| Crystal | Space group | Method | Shear modulus of elasticity [GPa] | Young's modulus E [GPa] |
|---|---|---|---|---|
| CuSb2Sm | #129 | DFT-r2SCAN | 32 | 84 |
| Ge32Sc15Y | #8 | DFT-r2SCAN | 60 | 145 |
| Ba3LaO4 | #12 | DFT-r2SCAN | 43 | 110 |
| Fe5O16P4 | #2 | DFT-r2SCAN | 43 | 113 |
| AlBiCa | #139 | r2SCAN+rVV10 | 10 | 29 |
| AsP3Si2Zn2 | #5 | r2SCAN+rVV10 | 57 | 141 |
| Ti6VGa5 | P2/m | DFT-r2SCAN | 68 | 172 |
| Y2RuO6 | P21/c | r2SCAN+rVV10 | 49 | 126 |
| Ba3MnNb2O9 | #164 | DFT-r2SCAN | 76 | 194 |
| Cd3Li2O4 | #12 | DFT-r2SCAN | 40 | 105 |
| Co2TiGe | Fm-3m | DFT-r2SCAN | 99 | 255 |
| ordered Mg0.5Hg0.5Te | #122 | DFT-r2SCAN | 14 | 36 |
| F48Ga8RuTa7 | #1 | DFT-r2SCAN | 7 | 16 |
| AlSiZr2 | #38 | DFT-r2SCAN | 80 | 199 |
| AlFe6Ge | #123 | DFT-r2SCAN | 67 | 176 |
| AsCuO4Pb | #2 | DFT-r2SCAN | 18 | 45 |